DFT results

r²SCAN predicts that oxygen vacancy in amorphous gallium–zinc oxide (Ga:Zn atomic ratio 1:1) (sample-averaged, EF = CBM, ½O2 reference) (remark: a learned potential made the glass; not checked against measurements) has a minimum formation energy among the sites for charge +2 of 2.76 eV and a minimum formation energy among the sites for charge 0 of 3.08 eV.
LAK on r2SCAN geometries gives an O atom (neighbours Ga at 1.81 Å (which has 3 O), Ga at 1.89 Å (4 O), Ga at 1.97 Å (6 O); 2.83 Å from the defect) at an O vacancy (charge 0; the missing O was bonded to 3 Ga; nearest metals Ga at 1.3 Å, Ga at 1.8 Å, Ga at 1.9 Å, Ga at 3.2 Å and Ga at 3.4 Å) in Ga2O3 in the amorphous phase (remark: such values missed their lab check; a learned potential made the glass; includes a lasting rearrangement of the glass) a NQCC C_Q for ¹⁷O of 4.42 MHz and an electric field gradient asymmetry parameter of 0.35.
B3LYP-D4/C-PCM with no outer waters gives the aqueous [Ru(NO3)3(H2O)3] complex (octahedral, doublet, ligand bound by 3 O; ligand, in any protonation state: nitrate) a bond distance d(O–H) for the H with the most positive atomic charge of 0.974 Å, a zero-point vibrational energy (ZPVE) of 332.4 kJ/mol and a CN_Ru of 6.
LAK on r2SCAN geometries predicts that an O atom (bonded to 1 In, 1 Ga and 2 Zn; 2.37 Å from the defect) at an O vacancy holding two H (charge +2; as one H on metal and a hydroxyl; the missing O was bonded to 1 In, 1 Ga and 2 Zn; nearest metals Ga at 1.7 Å, Zn at 2.1 Å, Zn at 2.3 Å, In at 2.8 Å and Ga at 3.5 Å) in In-Ga-Zn oxide (amorphous, 1:3:2 metal atomic ratio) (remark: such values missed their lab check; a learned potential made the glass) has a NQCC C_Q for ¹⁷O of -1.64 MHz.
HSE06 on r2SCAN+rVV10 geometries gives HfO2 (polar orthorhombic, No. 29) doped with La and Ta on 6.25% and 6.25% of the cation sites respectively ((001) film, -2% biaxial strain, one Hf28La2Ta2O64 SQS) (remark: not checked against measurements) a calculated VBM–CBM gap (counting any defect levels) of 5.31 eV.
PBE0-D3(BJ)//ωB97X-D3(BJ) predicts that the gas-phase dissociative ionization e⁻ + GeF2Cl2 → GeFCl2 + F⁺ + 2 e⁻ (remark: not checked against measurements) has a thermochemical threshold at 0 K of 22.41 eV.
ωB97M-V//ωB97X-D3(BJ) gives the gas-phase dissociation C2F5CN⁺ (much stretched) → CF2CF2CN⁺ + F (parent molecule: pentafluoropropionitrile) (remark: not checked against measurements; DFT may falsely share the charge between the ion's pieces) a dissociation energy (T = 0 K) of 2.40 eV.
ωB97M-V//r2SCAN+rVV10 predicts that the reaction N-H* + Hf(NMe2)4 → N-Hf(NMe2)3* + HNMe2 (Hf(NMe2)4 = tetrakis(dimethylamido)hafnium) at a full inhibitor layer of butanoic acid (bound by nPrCOOH + NH2* → C4H7O2* + NH3; 4.3 per nm²), less one molecule per cell, on amorphous Si3N4 with 4.3 NH2 and 4.3 NH per nm² (1.16 nm² cell) (remark: not checked against measurements; an unconfirmed saddle; its edge-sharing tetrahedra may be unusually reactive; one patch of a glass that a learned potential made; the slab has a lower form) has a transition-state level, with the zero of energy at the separated reactants of 0.95 eV, a ΔE‡ (from the adsorbed state) of 1.78 eV and an increase in TS energy caused by the inhibitor, relative to the uninhibited surface, each at its best site of 1.94 eV.
B2GP-PLYP-D3(BJ)//ωB97X-D3(BJ) predicts that the gas-phase dissociation GaMe2(CH2SiMe3) → GaMe2 + CH2SiMe3 (remark: not checked against measurements) has a BDE at 0 K of 3.31 eV.
rev-vdW-DF2 predicts that CH3CHC/θ-CuAl2(001) (Al-terminated) (remark: this method missed its lab check) has a formation energy referenced to gas-phase CH4 and H2 of 2.75 eV.
LAK on r2SCAN geometries predicts that an O atom (bonded to 1 In, 1 Ga and 1 Zn; 3.67 Å from the defect) at interstitial H (charge -1; as a hydroxyl; nearest metals Ga at 2.4 Å, Zn at 2.6 Å, In at 2.8 Å, Zn at 3.3 Å and Zn at 3.4 Å) in a-InGaZnO4 at a low density of 4.75 g/cm³ (remark: such values missed their lab check; a learned potential made the glass; metals trap two of the electrons, and in HSE06 such forms are almost never as stable as charge +1; includes a lasting rearrangement of the glass) has a NQCC C_Q for ¹⁷O of 4.18 MHz.
r2SCAN+rVV10 predicts that a (100) superlattice of rutile TiO2 and HfO2 (2 and 2 cation planes in turn, stress-free, space group Pc, the ideal rutile cell's axes) (remark: not checked against measurements; the cell is polar, so this may be a frozen ferroelectric's response; undoped rutile TiO2 comes out much too soft) has an ionic polarization calculated from formal charges of 19.2 μC/cm².